Crystal; Space group; System; Functional; Remark; Result
In3N2P; P1, no. 1; neutral N_i, 24-atom cell, from the pure elements; rev-vdW-DF2; doubtful: it includes the strain energy of another functional's geometry; E_form 2.28 eV
(110) chalcopyrite lithium aluminum ditelluride surface; -; 6.7 Å film; DFT-LDA; -; CBM depth below vacuum 3.95 eV
Cd7Se2Te5; R3m, no. 160; neutral H_i, 42-atom cell; WC; doubtful: the moment doesn't fit the electron count, so bands are partly filled on this k-mesh; calculated highest occupied to lowest unoccupied eigenvalue gap 0.000 eV
(100) CoPdAs6 surface; C2/m, no. 12; 8.4 Å film; DFT (PBEsol); -; average DOS within approximately ±0.2 eV of the Fermi level 0.264 states/eV per atom